Simulation summary

Within r2SCAN+rVV10, CuZn2GaSe4 (space group P-42c) is found to have an average sound velocity vm of 2.62 km/s, a fastest elastic wave speed in any crystal direction of 4.82 km/s, a min. single-crystal sound speed (all directions) of 1.85 km/s, a longitudinal acoustic impedance of the polycrystalline aggregate of 24.8 MRayl and a Cahill's glass limit of the phonon thermal conductivity at 300 K of 0.62 W/mK. Within r2SCAN+U, Ca5Fe3O12 (space group P-1) is found to have a heat of formation of -2.27 eV per atom. BaNi2O6Pr (space group R-3) was studied in r2SCAN meta-GGA (remark: 4f moments left out; the magnetic order is undecided), where its maximum atomic magnetic moment μ_max equals 1.40 Bohr magnetons, its net magnetization equals 0.10 T and its ferromagnetic stabilization energy relative to the lowest competing magnetic order equals 0.0 meV per magnetic atom. Within r2SCAN+U, MnNiO6Tl2 (space group R-3) is found to have a theoretical E_gap of 1.02 eV. F5HMn3 (space group Pmn21) was studied in r2SCAN meta-GGA (remark: the magnetic order is undecided), where its magnetization M equals 0.00 μ_B/atom. As2Os2Sr (space group I4/mmm) (non-spin-polarized) was studied in r2SCAN meta-GGA, where its bulk elastic modulus equals 90 GPa. alpha-LiNbO6W was studied in r2SCAN meta-GGA, where its heat of formation equals -2.58 eV per atom. Within r2SCAN meta-GGA, CuPS3 (space group P42/mnm) is found to have a magnetization M of 0.00 μ_B/atom. NaS2Tl (space group I4/mcm) was studied in HSE06 hybrid DFT, where its theoretical E_gap equals 2.01 eV. Ag2CaGeS4 (space group Pmn21) was studied in r2SCAN meta-GGA, where its electronic dielectric permittivity εel (r2SCAN meta-GGA) equals 5.48. CoFe2S4 (space group Fd-3m) was studied in DFT (PBE), where its density ρ equals 4.84 g/cm³, its energy above the convex hull of competing phases equals 105 meV/atom, its cohesive energy equals 4.28 eV per atom and its electronic density of states at the Fermi level N(EF) equals 0.68 per eV per atom. CaMg2Al2 (space group I4/mmm) was studied in r2SCAN meta-GGA, where its magnetization M equals 0.00 μ_B/atom. Ba7CaYFe (space group R-3m) was studied in r2SCAN meta-GGA, where its cell volume per atom equals 54.3 A^3/atom. AuSe2Tl (space group P21/c) was studied in r2SCAN+rVV10, where its cell volume per atom equals 26.9 A^3/atom. Within HSE06 hybrid DFT, CaHfO3 (space group R3c) is found to have a magnetization M of 0.00 μ_B/atom. Within PBEsol against the same structure, PbF2 (space group P4/nmm) (compare: structure) is found to have a PBEsol energy above the lower-energy polymorph reported for this attempt of 42 meV/atom.